First-principles data

DFT (LDA) gives an antiparallel bilayer of MoS2 in AbA CbC stacking (sites lettered from the bottom, anions in capitals) (remark: not checked against measurements) an energy difference ΔE with respect to the AbA BaB stacking order of 26.26 meV per unit cell, a distance from the top atomic plane of the lower layer to the bottom atomic plane of the upper layer of 3.006 Å, an ω$_{shear}$ (rigid layers) of 17.4 cm⁻¹ and an interlayer breathing mode of rigid layers of 31.4 cm⁻¹.
DFT (r2SCAN) predicts that Ru segregated to the Σ3(110) twist grain boundary of bcc Mo (one solute atom per 0.84 nm²) (remark: not checked against measurements) has an E(solute at its most stable site on either fracture surface) − E(solute on a substitutional site in bulk Mo) of -0.61 eV.
r2SCAN+rVV10//rev-vdW-DF2 gives Ta(NH2)Cp(CO) adsorbed on N-terminated ε-TaN(10-11) (remark: the same calculation in rev-vdW-DF2 missed its lab check) a formation energy w.r.t. Ta(s) + CH$_{4}$(g) + H$_{2}$O(g) + NH$_{3}$(g) + H$_{2}$(g) of 2.87 eV.
detailed balance with unit sticking on optB88-vdW//rev-vdW-DF2 predicts that adsorbed [Rh(acac)3] on the (111) surface of rhodium (acac: acetylacetonate) (remark: the same calculation in rev-vdW-DF2 missed its lab check on binding energies) has a log10 of the desorption rate constant in s⁻¹ at 200 °C of -4.8, a log10 of the desorption rate constant in s⁻¹ at 300 °C of 0.0 and a log10 of the desorption rate constant in s⁻¹ at 400 °C of 3.3.
DFT (r2SCAN) gives Sn at the coincidence heterointerface of Cu(111) on Si-terminated 3C-SiC(111) (one solute atom per 0.72 nm², matched at 13:9 surface cells, rotated by 13.9°, SiC strained by -1.4% and -1.4%) (remark: not checked against measurements; an idealized interface, with no sites tried inside the SiC; the conductor would break within itself first) a ΔE$_{seg}$^s, bulk Cu substitutional site → Cu fracture surface (negative if segregation is favored) of -1.50 eV.
scalar-relativistic r2SCAN predicts that a neutral Cr atom interacting with a neutral Zr atom in vacuum (lowest electronic state found, positive if the Zr end is positive) has a dipole moment at a separation of 2 Å of 0.55 D.
ωB97X-D3(BJ) predicts that gaseous GeFI2 (name: fluorodiiodogermyl radical) has a harmonic wave number ν̃ of vibration 1 of 6 in order of increasing energy of 64 cm⁻¹, a harmonic wave number ν̃ of vibration 2 of 6 in order of increasing energy of 149 cm⁻¹, a harmonic wave number ν̃ of vibration 3 of 6 in order of increasing energy of 152 cm⁻¹, a harmonic wave number ν̃ of vibration 4 of 6 in order of increasing energy of 233 cm⁻¹, a harmonic wave number ν̃ of vibration 5 of 6 in order of increasing energy of 295 cm⁻¹ and a harmonic wave number ν̃ of vibration 6 of 6 in order of increasing energy of 690 cm⁻¹.
r2SCAN+rVV10 gives the reaction Cl* + SiMe3* → SiMe3Cl (ligand's removal by a reducing agent's fragment; following SiMe3Cl → SiMe3* + Cl*; the grafted Si is bonded to three Co of the surface) on bare Co(0001) facet (0.84 nm² cell) (remark: not checked against measurements) a ΔE$_{rxn}$ (separated products) of 1.67 eV, a surface reaction energy excluding product desorption of 1.03 eV and an E$_{des}$ (product) of 0.64 eV.
hybrid DFT (HSE06) gives an O atom (bonded to 2 Ge at 1.79 to 1.80 Å with an angle of 135°; 0.8 Å into the Ge from the interface) in a stack of Ge(001) with an overlayer of GeO$_{2}$ (remark: one small model of the interface) a ground-state intrinsic atomic orbital (IAO) charge on the oxygen atom of -0.80 e.
RPBE-D3//r2SCAN+rVV10 predicts that BCl3 adsorbed on Ge(100)-(2×1), with one Cl on each dimer atom (coverage 0.78 per nm², intact) (remark: not checked against measurements) has an adsorption energy (negative if bound) of -0.21 eV.
LC-ωPBE-D3(BJ)/SMD//B3LYP-D4 predicts that Ge-H cleavage in GeH(GeH$_{3}$)$_{2}$-H by F⁻ (Ge cluster model, aqueous) (2 further explicit waters, etchant at 1 mol/L, direct path with no adduct) (remark: this method missed its lab check) has a Gibbs free energy of the reactant complex relative to the separated reactants at 25 °C of 29.3 kJ/mol, a ΔG‡ vs. separated reactants (Ge–F formation, Ge–H cleavage, H transfer, 25 °C) of 172.0 kJ/mol and a G(product complex) − G(separated reactants) at 25 °C of 49.5 kJ/mol.
ωB97M-V//ωB97X-D3(BJ) predicts that the gas-phase electron-impact dissociative ionization HNCO + e⁻ → H⁺ + NCO + 2e⁻ (parent molecule: isocyanic acid) has an E$_{th}$ (thermochemical, 0 K) of 18.15 eV.
DFT (r2SCAN) predicts that an O atom (bonded to 1 Ga and 3 Zn; 3.68 Å from the defect) at interstitial H (charge -1; as a hydroxyl; nearest metals Zn at 2.5 Å, Zn at 2.6 Å, Zn at 2.7 Å, Zn at 3.0 Å and Zn at 3.0 Å) in amorphous Ga-Zn oxide (Ga:Zn = 1:5) (remark: such values missed their lab check; a learned potential made the glass; it may ionize in a larger cell; metals trap two of the electrons, and in HSE06 such forms are almost never as stable as charge +1) has a ¹⁷O quadrupole coupling C_Q (eQV_zz/h) of -2.74 MHz and an asymmetry η$_{Q}$ of the quadrupole coupling tensor of 0.38.
HSE06 at r2SCAN's lattice gives N at an interstitial site (N$_{i}$) in Ga1 In1 O4 Zn1 in P2/m, #10 (Ga and Zn ordered in rows, charge +3, C1 symmetry) (remark: further local modes may be missing) a mean separation of the defect's nitrogen atom from 2 neighbouring oxygen atoms of 1.243 Å.
HSE06 ΔSCF on r2SCAN+rVV10 geometries gives a surface Si atom (bonded to H and 3 Si; 1.5 Å below the surface's top heavy atom; one of 4 alike) of Si(100)-(2×1), with one OH and one H on each dimer, and every OH on the same side of the row a Si 2p3/2 binding energy (referenced to the vacuum level, calibrated to one measured line) of 103.87 eV and a Si 2p3/2 binding energy shift relative to the substrate peak of 0.19 eV.
ωB97M-V//ωB97X-D3(BJ) predicts that the dissociation of gaseous Te(SH)$_{2}$ into Te(SH) and SH (remark: not checked against measurements) has a bond dissociation energy (BDE) at 0 K of 2.15 eV.
ωB97M-V/SMD//B3LYP-D4 with no outer waters and a literature proton hydration energy gives the aqueous half-reaction [VO2Cl(H2O)3] + e⁻ ⇌ [VOCl(OH)2(H2O)]⁻ + H2O (remark: this method missed its lab check; the method's mean absolute error on like measurements is 0.49 V) a standard electrode potential vs SHE of 1.02 V.
harmonic transition-state theory on rev-vdW-DF2 gives the reaction TiCl4* + Al* → TiCl3* + AlCl* on Al-terminated γ-TiAl(110) (remark: this method missed its lab check on barriers; the saddle is only one stage's, and another may be higher; DFT didn't follow the whole path) a log10 of the forward rate constant in site⁻¹ s⁻¹ at 200 °C and unit coverages of 10.7, a log10 of the forward rate constant in site⁻¹ s⁻¹ at 300 °C and unit coverages of 11.0, a log10 of the forward rate constant in site⁻¹ s⁻¹ at 400 °C and unit coverages of 11.2 and a log₁₀(k_−1/s⁻¹), reverse step, per site with θ = 1 for each reacting adsorbate, T = 300 °C of 6.8.
DFT (r2SCAN) gives Ga1 N1 in P6$_{3}$mc, #186 (wurtzite structure, in tension along [10-10], other stresses relaxed) (remark: this method missed its lab check) a theoretical tensile strength, taken at the first true-stress peak of 39.6 GPa and an ideal strength to Young's modulus ratio of 0.131.
HSE06 on r2SCAN geometries predicts that an H atom (neighbours In at 1.88 Å (which has 5 O), In at 1.93 Å (5 O); nearest O at 2.80 and 2.83 Å) at an O vacancy holding one H (charge 0; as H on metal; the missing O was bonded to 2 In and 1 Ga; nearest metals In at 1.9 Å, In at 2.0 Å, Ga at 2.7 Å, In at 3.4 Å and In at 3.6 Å) in amorphous indium-gallium oxide (2:1 In:Ga) (remark: not checked against measurements; a learned potential made the glass; it may ionize in a larger cell; this form is never the stable one in HSE06) has a Fermi contact term of the ¹H hyperfine interaction of 19.5 MHz, an A$_{min}$(¹H) (hyperfine principal value of smallest magnitude) of 16.9 MHz, a ¹H hyperfine interaction along the principal axis of second-strongest coupling of 17.2 MHz and a largest-magnitude eigenvalue of the ¹H hyperfine matrix of 24.4 MHz.
hybrid DFT (HSE06) gives Al on Ga's site with added F near the interface of amorphous Al2O3 on amorphous InGaZnO4 (0.4 Å into the amorphous InGaZnO4 from interface 1) (remark: one site in one model; includes a wider rearrangement of the stack; not checked against measurements) a binding energy E$_{b}$ referenced to an isolated F atom, positive for a bound state, with the defect charge unchanged at 0 of 1.86 eV, an energy required to remove the F atom to a free atom, with the Fermi level at the VBM of amorphous InGaZnO$_{4}$ of 6.12 eV, an E$_{b}$(F) at E$_{F}$ = midgap of a-InGaZnO$_{4}$ (vs. free F atom, E$_{b}$ > 0 means bound) of 3.49 eV and a binding energy of F relative to a free F atom (positive if bound), Fermi level at the CBM of amorphous InGaZnO$_{4}$ of 3.59 eV.
scalar-relativistic LDA gives a neutral Sc atom interacting with a neutral Ba atom in vacuum (lowest electronic state found, relative to the separate atoms) (remark: not checked against measurements) an interaction potential at an internuclear distance of 0.25 Å of 11664.6 eV, an interaction potential at an internuclear distance of 0.3 Å of 7493.1 eV, an interaction potential at an internuclear distance of 0.35 Å of 5060.0 eV, an interaction potential at an internuclear distance of 0.4 Å of 3564.5 eV, an interaction potential at an internuclear distance of 0.45 Å of 2599.4 eV and an interaction potential at an internuclear distance of 0.5 Å of 1914.7 eV.
ωB97M(2) with measured sublimation enthalpies gives the reaction 1/2 [RuCl2(CO)3]2(g) + HCOOH(g) → Ru(s) + CO2(g) + 3 CO(g) + 2 HCl(g) (remark: the same calculation in ωB97M-V missed its lab check) a Δ$_{r}$H(298 K) of 2.36 eV.
rev-vdW-DF2//r2SCAN+rVV10 predicts that the removal of one surface atom as H2O(g) on hydroxylated m-HfO$_{2}$($\bar{1}$11) (2.3 nm⁻² terminal OH, 2.3 nm⁻² bridging OH) with 3.1 nm⁻² adsorbed HCl (1.31 nm² cell) (remark: not checked against measurements; a rebuilt layer, which a real surface needn't reach; an upper bound) has a lowest removal energy found among the sites, with any ligands supplied by the surface of 1.19 eV.
ωB97M-V//ωB97X-D3(BJ) predicts that H loss from AsH$_{2}$(NH$_{2}$)⁺ to give AsH(NH$_{2}$)⁺ in the gas phase (remark: not checked against measurements) has a dissociation energy at 0 K of 1.56 eV.
RPBE on r2SCAN geometries predicts that the recoil ejection of F from the surface of F-modified TiN(100) (1.4 F nm⁻² added to the bare surface) (kick along the outward normal to the F atom, which has 1 F-Ti bond to the surface and is outermost, 0.71 nm² cell at 0 K) (remark: not checked against measurements) has a neutral F removal energy at frozen geometry of 5.75 eV.
HSE06 on r2SCAN geometries predicts that an In atom (neighbours O at 2.17, 2.21, 2.24, 2.25 and 2.26 Å; H at 1.85 Å; nearest metal Ga at 3.20 Å; 1.85 Å from the defect) at an O vacancy holding one H (charge -1; as H on metal; the missing O was bonded to 4 In; nearest metals Ga at 1.7 Å, In at 1.7 Å, In at 1.8 Å, In at 3.2 Å and Zn at 3.6 Å) in a-In–Ga–Zn–O with cation ratio In:Ga:Zn = 4:1:1 (remark: such values missed their lab check, which had only other elements; a learned potential made the glass; it may ionize in a larger cell; metals trap two of the electrons, and in HSE06 such forms are almost never as stable as charge +1) has a quadrupole coupling constant C_Q of ¹¹⁵In of 176 MHz and an asymmetry η$_{Q}$ of the quadrupole coupling tensor of 0.69.
DFT (r2SCAN) gives an O atom (bonded to 2 In and 2 Zn; 3.59 Å from the defect) at an O vacancy holding one H (charge +1; as H on metal; the missing O was bonded to 1 In, 1 Ga and 1 Zn; nearest metals Ga at 1.8 Å, In at 2.1 Å, Zn at 2.4 Å, In at 3.2 Å and Zn at 3.3 Å) in a-In–Ga–Zn–O with cation ratio In:Ga:Zn = 4:2:3 (remark: not checked against measurements; a learned potential made the glass; without the cell's charged background, about 0.2 eV higher per unit of positive charge; with the core hole its sign may differ) an initial-state O 1s core-level shift (CLS) from the mean O binding energy in the defect-free film of 0.24 eV and an initial-state chemical shift of the O 1s XPS binding energy from the same atom's defect-free value of 0.19 eV.
DFT-PBEsol predicts that wurtzite Al0.67Sc0.33N with Y on 16.7% of the cation sites ((0001) film at -3% biaxial strain, one quasi-random Al24Sc16Y8N48 cell) (remark: the same calculation in HSE06 missed its lab check) has a calculated E$_{g}$ (counting any defect levels) of 2.84 eV.
DFT (r2SCAN) gives a Si dangling bond backed by three C near the nitrided SiO$_{2}$/4H-SiC interface on the polar faces (0.7 Å into the 4H-SiC from interface 1, the Si face, (0001), of 4H-SiC against nitrided SiO2, total charge 0, reaction: Si• + HF → Si-F + H) (remark: one path at one site in one model; the reactants have a lower arrangement; not checked against measurements) a forward energy barrier of 0.94 eV.
transition-state theory on ωB97M-V//r2SCAN+rVV10 gives the reaction O-H* + Ru(tmm)(CO)3 → O-Ru(CO)3(tmm·H)* (Ru(tmm)(CO)3 = tricarbonyl(trimethylenemethane)ruthenium) at a full inhibitor layer of butyltrihydroxysilane (bound by Si(nBu)(OH)3 → SiC4H11O3* + H*; 2.8 per nm²) on methylated amorphous SiO2 (a model of SiOCH), with 2.8 Si-CH3 and 1.4 OH per nm² (1.45 nm² cell, gas at 10 Pa) (remark: not checked against measurements; from a constrained structure, not a true saddle; one patch of a glass that a learned potential made; the slab may have a lower form; the true top may be higher; with estimated vibrations) a log10 of the rate constant from the adsorbed state in s⁻¹ at 250 °C of -7.9.
DD-PBE0 on HSE06 geometries gives an oxygen divacancy (VO–VO) in N2 O1 Si2 in Cmc2$_{1}$, #36 (charge -1, spin 1/2, about Cs symmetry, nucleus: Si with 1 O at 1.64 Å and 3 N at 1.72 to 1.73 Å, 3.07 Å from the atom with the most spin, mean of 2 alike) (remark: the isotropic part lacks core polarization) an A$_{iso}$(²⁹Si) of -56.7 MHz and an axial component b of the ²⁹Si hyperfine tensor (A∥ = a + 2b) of -2.33 MHz.